Simulation summary

The reaction SiH2Cl2(g) → SiHCl2* + H* (dissociative adsorption) at two neighbouring rebonded atoms at a step's foot (bare Si and bare Si) on otherwise H-terminated Si(001)-(2×1) with rebonded SB steps (4.73 nm² cell) was studied in transition-state theory on RPBE//r2SCAN+rVV10 (remark: r2SCAN+rVV10 missed its lab check on barriers; a barrierless path may exist), where its log10(rate/s⁻¹) per free site from the gas at 1 Torr, 400 °C equals 0.3, its log10(rate/s⁻¹) per free site from the gas at 1 Torr, 600 °C equals 0.7, its log10(rate/s⁻¹) per free site from the gas at 1 Torr, 800 °C equals 1.1 and its log10(rate/s⁻¹) per free site from the gas at 1 Torr, 1000 °C equals 1.3. The etch step (*O)3Si(OH) + HF(g) → (*O)3SiF + H2O(g) (HF replacing OH) on a-SiO<sub>2</sub> (1.4 free OH nm⁻²) (at the Si that starts bonded to O at 1.62, O at 1.63, O at 1.65 and O at 1.66 Å, whose 1.62 Å bond breaks, 1.45 nm² cell) was studied in transition-state theory on RPBE//r2SCAN+rVV10 (remark: r2SCAN+rVV10 missed its lab check on barriers; one patch of a glass that a learned potential made; one site of one small amorphous model; the surface is metastable, as it has a lower form), where its log10(r/s⁻¹) for barrier crossing per vacant site from the gas at 1 Torr and 25 °C equals -12.3, its log10(r/s⁻¹) for barrier crossing per vacant site from the gas at 1 Torr and 250 °C equals -6.0, its log10(r/s⁻¹) for barrier crossing per vacant site from the gas at 1 Torr and 600 °C equals -2.6 and its log10(k/s⁻¹) for barrier crossing from the adsorbed state at 25 °C equals -4.9.